DFT results

Se2 Sn3 Te4 Zn3 in C2/m / GGA-PBEsol / density of states within about 0.4 eV of the Fermi level: 0.265 states/eV per atom
Mo1 Pt2 S6 in C2/m / r²SCAN+rVV10 / density of states within about 0.2 eV of the Fermi level: 0.152 states/eV per atom / spin polarisation near the Fermi level: 86.94 % / largest spin moment on one atom: 1.668 μB
Hf2CS MAX phase in P63/mmc, -3% biaxial strain in the (0001) plane / GGA-PBEsol / density of states within about 0.2 eV of the Fermi level: 0.160 states/eV per atom / energy relative to the unstrained cell: 31.83 meV/atom / mean in-plane stress, positive in tension: -11.87 GPa
P4Te3 in R-3m / DFT-LDA / density of states within about 0.4 eV of the Fermi level: 0.240 states/eV per atom
macedonite (PbTiO3), [110], [001] shear strain component = +1.5% / r²SCAN+SOC / calculated band gap: 2.13 eV
Au3AgIn3Sb2 in I-4m2, -3% biaxial strain in the (110) plane / DFT-LDA / density of states within about 0.2 eV of the Fermi level: 0.290 states/eV per atom
O1 Sr1 Te1 Zn1 in P6_3mc / MACE-MPA-0 (machine-learned potential) (remark: without LO-TO splitting) / top optical phonon: 555 cm⁻¹
C10H4F2O2S in Pnma, at 3 GPa / rVV10 / hole mass (harmonic mean over directions): 4.235 m_e
Zr2Nb2Ge3 in C2/m / r²SCAN-L / density of states within about 0.2 eV of the Fermi level: 0.429 states/eV per atom
Si1 Sn1 Te3 in P-31m, (0001) biaxial strain, ε∥ = +1.5%, ε⊥ = 0 / optB88-vdW / density of states within about 0.2 eV of the Fermi level: 0.466 states/eV per atom
MoSSe in Cm / PET-MAD-S 1.6+D3(BJ) (machine-learned potential) / volume: 19.3 Å³ per atom
InSiTe3, sheet / HSEsol / calculated band gap: 1.41 eV
Cu5 Mn3 in P2/m / r²SCAN / energy of formation: -0.01 eV per atom
Ni1 O3 Sr1 in Pm-3m / AM05+U (remark: doubtful) / net moment: 0.00 μB per atom
Y4SnPTe2 in P2/m, P2/m order with 46% unlike pairs / MACE-MPA-0 (machine-learned potential) / volume: 28.0 Å³ per atom
ω-Ti, uniaxial strain ε = +1% along [0001] / GFN1-xTB (tight binding) / energy relative to the unstrained cell: 1.537 meV/atom / uniaxial stress, positive in tension: 2.083 GPa